Calculated properties

amorphous Pb50Ta50 oxide; r2SCAN (remark: a learned potential made the glass); static k value 22.4
melt-quenched amorphous Hf₀.₆₁Zr₀.₂₃Mg₀.₁₆O₁.₆₀₂N₀.₁₅₈; r2SCAN with HSE06's shift (remark: a learned potential made the glass); calculated Tauc gap 4.41 eV; index of refraction (n) for 633 nm light 2.121